Calculated properties

monoclinic K₂NaLiZn₂O₄ (Cm)
functional: HSE06
calculated smallest direct gap: 3.327 eV